Simulation summary

Ir in Fm-3m, substrate-free layer, 0.68 nm thick, parallel to the (110) plane, slab of 5 atomic layers, ordered O adlayer (9.5 atoms/nm²) on the top surface
functional: RPBE on rescaled r2SCAN geometries
electronic density of states D(EF) per atom of the conducting material: 1.10 states/(eV atom)